{"compound": "Ca6CoN5", "space_group": "P63/mcm", "method": "DFT-r2SCAN", "electron effective mass in the ab plane [mₑ]": 27, "electron effective mass along c [mₑ]": 23}
{"compound": "FrPrSe4", "space_group": "P4/nbm", "method": "r2SCAN+rVV10", "electron effective mass in the ab plane [mₑ]": 0.35, "electron effective mass along c [mₑ]": 1.9}
{"compound": "KV2O4(IO3)3", "space_group": "Ima2", "method": "DFT-r2SCAN", "electron effective mass along the a axis [mₑ]": 2.1, "electron effective mass along b [mₑ]": 5.3, "electron effective mass along c [mₑ]": 8.7}
{"compound": "Ba2PuO5(OH)", "space_group": "P1", "method": "DFT-r2SCAN", "electron effective mass along a direction 6° from [100] [mₑ]": 12, "conduction-band effective mass 10° off the ac-plane normal [mₑ]": 46}
{"compound": "CaAu2F8", "space_group": "I422", "method": "DFT-r2SCAN", "electron effective mass in the ab plane [mₑ]": 4.5, "electron effective mass along c [mₑ]": 1.3}
{"compound": "Li2InGaS4", "space_group": "I-4", "method": "DFT-r2SCAN", "electron effective mass in the ab plane [mₑ]": 0.37, "electron effective mass along c [mₑ]": 0.39}
{"compound": "Ca2Fe(PO4)2·2H2O", "space_group": "P-1", "method": "r2SCAN+U", "electron effective mass along b [mₑ]": 23}
{"compound": "Fr2PdS2", "space_group": "Immm", "method": "r2SCAN+rVV10", "electron effective mass along b [mₑ]": 1.2, "electron effective mass along the a axis [mₑ]": 1.5, "electron effective mass along c [mₑ]": 4.0}
{"compound": "Ca2LuWO6", "space_group": "C2/m", "method": "r2SCAN+U", "CB effective mass m_e* at 4° from the a* direction [mₑ]": 0.87, "electron effective mass along b [mₑ]": 1.4, "m_e* at 4° from c [mₑ]": 1.5}
{"compound": "Na3Mn2SbO6", "space_group": "C2/m", "method": "r2SCAN+U", "electron mass 7° off the ab-plane normal [mₑ]": 0.43, "effective electron mass m*_e (⊥ to that direction) [mₑ]": 0.38}
{"compound": "CaYCuSe3", "space_group": "P21/m", "method": "DFT-r2SCAN", "electron effective mass along b [mₑ]": 0.30, "electron effective mass along the a axis [mₑ]": 0.38}
{"compound": "Rb2MgMnBr6", "space_group": "R-3m", "method": "r2SCAN+U+rVV10", "electron effective mass in the ab plane [mₑ]": 0.39, "electron effective mass along c [mₑ]": 1.6}
{"compound": "C20H22N4O6", "space_group": "P-1", "method": "r2SCAN+rVV10", "effective electron mass at 21° to the [1−10] direction [mₑ]": 3.5, "effective electron mass at 13° to the [110] direction [mₑ]": 20}
{"compound": "Ra2DyCu2CoO7", "space_group": "Pmmm", "method": "r2SCAN+U", "electron effective mass along b [mₑ]": 0.28, "electron effective mass along the a axis [mₑ]": 1.6, "electron effective mass along c [mₑ]": 6.9}
{"compound": "K2ZrTiO5", "space_group": "Cmc21", "method": "DFT-r2SCAN", "electron effective mass along b [mₑ]": 4.2, "electron effective mass along the a axis [mₑ]": 5.4}
{"compound": "Bi12FeO20", "space_group": "I222", "method": "r2SCAN+U", "electron effective mass along b [mₑ]": 20, "electron effective mass along c [mₑ]": 29, "electron effective mass along the a axis [mₑ]": 37}
{"compound": "K2NaInBr4", "space_group": "P2/m", "method": "r2SCAN+rVV10", "electron effective mass along b [mₑ]": 0.46, "electron effective mass along c [mₑ]": 0.51, "m_e* (⊥ bc) [mₑ]": 1.7}
{"compound": "CaCeN2", "space_group": "I41/amd", "method": "DFT-r2SCAN", "electron effective mass in the ab plane [mₑ]": 12}
{"compound": "Tl2HgMnBr6", "space_group": "P-1", "method": "r2SCAN+U+rVV10", "effective electron mass at 9° to the [011] direction [mₑ]": 0.56, "effective electron mass at 8° to the [110] direction [mₑ]": 0.66, "effective electron mass at 7° to the [101] direction [mₑ]": 1.1}
{"compound": "Cs5GeP3", "space_group": "Pnma", "method": "r2SCAN+rVV10", "electron effective mass along b [mₑ]": 1.1, "electron effective mass along the a axis [mₑ]": 1.5, "electron effective mass along c [mₑ]": 7.0}
{"compound": "CsAgSnBr6", "space_group": "P312", "method": "r2SCAN+rVV10", "electron effective mass in the ab plane [mₑ]": 1.8, "electron effective mass along c [mₑ]": 1.1}
{"compound": "CuNbF6", "space_group": "P-31c", "method": "DFT-r2SCAN", "electron effective mass in the ab plane [mₑ]": 5.7, "electron effective mass along c [mₑ]": 11}
{"compound": "MnCrO4", "space_group": "C2/m", "method": "r2SCAN+U", "electron effective mass along b [mₑ]": 2.6, "CB effective mass m_e* at 7° from the a* direction [mₑ]": 4.9, "m_e* at 7° from c [mₑ]": 8.8}
{"compound": "CsPrCdTe3", "space_group": "Cmcm", "method": "r2SCAN+rVV10", "electron effective mass along the a axis [mₑ]": 0.26, "electron effective mass along c [mₑ]": 1.4, "electron effective mass along b [mₑ]": 1.8}